PET-OMat-S+D3(BJ) (machine-learned potential) run on ordered Zn0.75Cd0.25Te [P-43m] finished: formation energy referenced to the F-43m phases of CdTe and ZnTe = 8.350 meV atom⁻¹